Simulation summary

Ge2TeSe in No. 160
functional: r2SCAN+rVV10
E_f: -0.14 eV/atom

RbCu3Cl4 in C2
functional: r2SCAN+rVV10
E_f: -1.02 eV/atom

chalcopyrite CuAlS2 in I-42d, carriers: electrons
functional: PBEsol, with HSE06's band energies
electron mobility μe along the most favorable axis, from full electron–phonon matrix elements: 400 cm² V⁻¹ s⁻¹
basal-plane electron mobility (tetragonal, trigonal or hexagonal crystal): 400 cm² V⁻¹ s⁻¹
μn (∥ c): 270 cm² V⁻¹ s⁻¹
electron weighted mobility μw (mobility × DOS mass^(3/2)): 130 cm² V⁻¹ s⁻¹
τm (electrons): 73 fs
thermopower magnitude at an electron density of 10¹⁸ cm⁻³ from the same model: 360 μV K⁻¹

Ruddlesden-Popper ZrSr2O4 in No. 139
functional: r2SCAN, of the electrons alone, at long wavelengths
optical birefringence: 0.026
n: 1.971

H3F6N in No. 146
functional: r2SCAN+rVV10
E_f: -1.18 eV/atom

Ti2Nd2O5Se2 in No. 139
functional: DFT-r2SCAN
remark: 4f moments left out
net spin moment: 0.00 μB per atom

Ba4AlSi3 in Pmc21
functional: DFT-r2SCAN
theoretical density: 4.17 g/cm^3
formation energy ΔEcp relative to the most competing phases: 32 meV/atom
cohesive energy of the solid: 3.67 eV/atom
electronic DOS g(EF): 0.34 per eV per atom

CuSb2 in Pa-3
functional: DFT-PBEsol
E_f: 0.05 eV/atom

CuPt-ordered In2SbAs
functional: r2SCAN+rVV10
V/N: 31.4 Å3/atom

Lu2TeS2 in No. 71
functional: r2SCAN, of the electrons alone, at long wavelengths
n: 2.538
optical birefringence: 0.320

LiInSnTe4 in I-4
functional: r2SCAN+rVV10
formation energy ΔEcp relative to the most competing phases: 20 meV/atom

scheelite-type BaMoO4 in I41/a
functional: the Bethe-Salpeter equation (on r2SCAN's bands)
Eb^BSE (lowest singlet exciton): 2.200 eV
energy separation from S1 to the first bright excitonic state: 369 meV
first bright exciton's total oscillator strength: 0.29 per nm³
oscillator strength of the first bright exciton along its strongest polarization direction: 0.9 per nm³
energy of the lowest singlet exciton relative to the lowest triplet: 304.8 meV

Ga4Ge3O12 in No. 12, temperature: 300
functional: DFT-r2SCAN
four-phonon scattering fraction for heat-carrying modes at 300 K from the Boltzmann transport equation with r2SCAN: 4 %
cutoff MFP giving half of the total lattice thermal conductivity at 300 K by the BTE with the r2SCAN meta-GGA: 62.6 nm

ScOI in C2/m
functional: DFT-HSE06
calculated smallest direct gap: 3.31 eV

BaN2 in No. 71
functional: DFT-r2SCAN
net spin moment: 0.00 μB per atom

CdAs2O6 in No. 162
functional: DD-r2SCANH with spin-orbit coupling
calculated energy gap: 5.47 eV

InI in No. 194
functional: HSE06+D3
E_f: -0.39 eV/atom
experimental value: InI (Cmcm): formation enthalpy = -116.3 kJ/mol (298 K)

NbSm3O7 in No. 38
functional: DFT-r2SCAN
theoretical density: 7.09 g/cm^3
formation energy ΔEcp relative to the most competing phases: 7 meV/atom

ScLiB2C2 in No. 44
functional: DFT-r2SCAN
theoretical density: 3.22 g/cm^3
formation energy ΔEcp relative to the most competing phases: 75 meV/atom
cohesive energy of the solid: 6.04 eV/atom
electronic DOS g(EF): 0.15 per eV per atom

Ag2PbBr4 in I4/mmm, no spin
functional: DFT-r2SCAN
E_f: -0.67 eV/atom

SrClF in No. 62
functional: DFT-r2SCAN
net spin moment: 0.00 μB per atom

In2CaP2 in No. 164
functional: DFT-HSE06
calculated smallest direct gap: 1.75 eV

1T-RhTe2 in P-3m1
functional: r2SCAN+rVV10
theoretical density: 8.22 g/cm^3
formation energy ΔEcp relative to the most competing phases: 37 meV/atom
cohesive energy of the solid: 4.02 eV/atom
electronic DOS g(EF): 0.54 per eV per atom
experimental value: density = 8.26 g/cm³ (X-ray density)

Ba2HfWO7 in Ama2
functional: r2SCAN+rVV10
remark: without LO-TO splitting
maximum zone-center phonon frequency (no LO-TO splitting): 879 cm^-1